First-principles data

Calculations on Sc3Ni2Si7 in No. 65 with PBEsol yield a net magnetic moment of 0.00 μB per atom.

Calculations on Tl2HgS2 in No. 139 with r²SCAN+rVV10 yield a net magnetic moment of 0.00 μB per atom.

Calculations on ordered Sb2Se0.5S2.5 in No. 31 with r²SCAN+rVV10 yield a net magnetic moment of 0.00 μB per atom.

Calculations on ZnTiMoO6 in No. 113 with r²SCANh yield a net magnetic moment of 0.00 μB per atom.

With r²SCAN+U, we obtain for SrCeV2O8 in No. 14 a net magnetic moment of 0.00 μB per atom.

Calculations on NbV2Se6 in No. 162 with r²SCAN+rVV10 (remark: the magnetic order is undecided) yield a net magnetic moment of 0.34 μB per atom.

Calculations on BiSb7O19 in No. 7 with r2SCAN yield a net magnetic moment of 0.00 μB per atom.

With r²SCAN+U, we obtain for Ti3SnO8 in No. 115 a net magnetic moment of 0.00 μB per atom.

With r2SCAN, we obtain for silica (SiO2) in No. 5 a net magnetic moment of 0.00 μB per atom.

With r2SCAN, we obtain for TiPtPb in F-43m a net magnetic moment of 0.00 μB per atom.

With r2SCAN, we obtain for Ce3Be3Al2O12 in Ia-3d a net magnetic moment of 0.00 μB per atom.

Calculations on Na3La(BO3)2 in No. 14 with HSE06 yield a net magnetic moment of 0.00 μB per atom.